Compound & Space group & Case & lab value & Theory & Calculated energy gap [eV] \\
\hline
Nb & - & - & band gap 0 eV (a metal, no gap) & PBE & 0.0 \\
MgZn₄S₄Se & R3m & +1.2% biaxial strain in the (0001) plane & - & mBJ & 3.2 \\